Q: What does HSE06 on r²SCAN geometries give for a Ga atom (bonded to 4 O at 1.84 to 1.92 Å) in amorphous InGaZnO4 (defect-free, quenched sample 8) (remark: such values missed their lab check; a learned potential made the glass)?
A: The quadrupole coupling C_Q of ⁷¹Ga is 21.0 MHz.